Calculated properties

When Y₂MnFeO₆ in #14 is calculated with derived from displacements and Berry phases for the dielectric response (r²SCAN+U), the mean polar phonon frequency is 243 1/cm. We ran r2SCAN meta-GGA on the (116) face of Ba₂Zn₃As₂O₂ in #139 and found that its γ_surf is 0.7 J/m2.